{"formula": "bare Cu(111) vs. a-SiO2 (4.1 OH/nm²)", "case": "initial uptake of AlCl3 after the inhibitor (dimethylamino)trimethylsilane (100 Pa; a layer with a one-molecule gap in each cell wherever it stays), gas-phase precursor at a pressure of 10 Pa", "xc": "transition-state theory on optB88-vdW//r2SCAN+rVV10 (no better than guessing on published processes)", "remark": "r2SCAN+rVV10 missed its lab check on sticking probabilities; first steps on ideal surfaces, not a film's selectivity; one patch of a glass that a learned potential made; the limits are for a further step that takes 1 s or no time; the reference surface relaxed to a lower form; the slab has a lower form; this approach missed its lab check on selectivity; uptake on Cu(111) may be too high; uptake on SiO2 may be too high", "lower limit of log10 of the uptake-rate ratio Cu(111)/SiO2 at 150 °C": -3.8, "lower limit of log10 of the uptake-rate ratio Cu(111)/SiO2 at 250 °C": -6.1, "upper limit of the log10 uptake-rate ratio Cu(111)/SiO2 at 150 °C": 0.0, "upper limit of the log10 uptake-rate ratio Cu(111)/SiO2 at 250 °C": 0.0}